r2SCAN gives stannite Cu2ZnSiS4 (I-42m) (+0.8% biaxial strain in the (110) plane) a 50th-percentile optical transition energy of 6.051 eV, a strain energy of 1.038 meV atom⁻¹ and a ⟨σ∥⟩ (tension positive) of 1.262 GPa.
HSE06+BSE gives N (Immm) (3 GPa) a 50th-percentile optical transition energy of 12.54 eV.